InNbB2O6 (Pmn21), electrons by HSE06 + SOC => Seebeck coefficient at 300 K (doping 1e+18 per cm³) -481 μV/K, Seebeck coefficient at 300 K (doping 1e+19 per cm³) -286 μV/K, Seebeck coefficient at 300 K (doping 1e+20 per cm³) -120 μV/K, Seebeck coefficient at 300 K (doping 1e+21 per cm³) -64 μV/K
monoclinic MgCr<sub>2</sub>Ge<sub>4</sub>O<sub>12</sub> (C2) by r²SCAN+U and HSE06 => elastic constant (C11) 183 GPa, elastic constant (C12) 109 GPa, elastic constant (C13) 119 GPa, elastic constant (C22) 186 GPa, elastic constant (C23) 54.8 GPa, elastic constant (C33) 172 GPa